Computed values

PBEsol+DMFT run on Al4NbZr (#216) finished: largest paramagnetic-state d-shell local moment at long times = 0.086 μ_B, maximum instantaneous local moment of a d shell = 1.745 μ_B
GGA-PBEsol run on BiCu2O4 (#15), Pb incorporated on the Bi sublattice, 1 in 4 (remark: doubtful: two programs disagree under PBEsol) finished: total spin magnetic moment of the cell = 0.000 μ_B
HSE06 run on InTi2N MAX phase, Ca incorporated on the In sublattice, 1 in 8 finished: mean density of states in a window of roughly ±0.4 eV centred on E_F = 0.419 states/eV per atom
rev-vdW-DF2 run on RuLaSi2(010) surface (#11), 6.1 Å film finished: workfunction = 3.91 eV
vdW-DF2 run on InMgBa4 (#123), neutral antisite Mg on the Ba sublattice (13-fold site), 24-atom cell finished: mean density of states in a window of roughly ±0.4 eV centred on E_F = 1.113 states/eV per atom
LDA run on Cd2HgS3 (Cmc21) (remark: doubtful: it includes the strain energy of another functional's geometry) finished: formation energy = -0.52 eV/atom
HSE06 run on LaNiAl4Ge2 (R-3m) finished: mean density of states in a window of roughly ±0.4 eV centred on E_F = 0.189 states/eV per atom
PET-OMat-S (machine-learned potential) run on ordered AlAs0.2Sb0.8 (#82), neutral interstitial H atom, 40-atom cell, from the pure elements finished: formation energy = 1.13 eV